Calculated properties

Q: What does r²SCAN give for ZrBaN2 (space group P4/nmm, No. 129)?
A: The Pugh's ductility index (B/G) is 2.53, the longitudinal wave speed c_L is 5.31 km/s, the speed of sound (transverse waves) is 2.70 km/s, the average sound velocity is 3.03 km/s, the Debye temp. is 342 K and the theoretical minimum κ_L is 0.86 W/m·K.

Task: estimate the r²SCAN result for Cu2RuMgY4 (space group R-3m, No. 166).
Answer: yttrium 4d density of states at the Fermi energy per eV per yttrium atom 0.87, ruthenium 4d density of states at the Fermi energy per eV per ruthenium atom 0.41 and copper 3d density of states at the Fermi energy per eV per copper atom 0.12

Q: What does r²SCAN give for NiZrGe (space group P21/m, No. 11)?
A: The average Bader volume per Zr atom is 14.0 Å³, the average Bader volume per Ni atom is 13.9 Å³ and the average Bader volume per Ge atom is 18.6 Å³.

Q: What does r2SCAN+U shifted to the HSE06 gap give for Ni3Rb8O8 (space group C2/m, No. 12)?
A: The calculated E_onset − E_g is 0.01 eV, the direct absorption edge (α = 10 μm⁻¹) is 2.74 eV, the α_direct at λ = 589 nm is 0.00 per μm and the ideal solar conversion efficiency of a 0.5 micron thick PV cell without phonon-assisted absorption is 4.5 %.

Task: estimate the r2SCAN+rVV10 result for PdPb2Cl6 (space group P21/c, No. 14).
Answer: centre of gravity of the occupied Cl 3p states with respect to the top of the valence band -2.66 eV

Q: What does r2SCAN+rVV10 give for Ba2AuSb3 (space group Fmmm)?
A: The unscreened free-carrier plasma energy ħω_p is 2.48 eV, the minimum principal-axis bare plasma energy ħω_p,min is 1.35 eV, the ħω of the lowest plasmon is 10.60 eV, the solar-weighted absorptance of an optically thick sample is 56 %, the visible light transmittance of a 10 nm film is 29 % and the width of the hyperbolic region is 0.00 eV.

Task: estimate the r²SCAN result for CuZnGa3 (space group C2/m).
Answer: mean net atomic charge of Cu from Bader analysis -0.38 e, mean net atomic charge of Zn from Bader analysis 0.17 e and mean net atomic charge of Ga from Bader analysis 0.07 e

Task: estimate the HSE06 result for Ba5Y8Ni4O21 (space group I4/m).
Answer: calculated electronic band gap 3.4 eV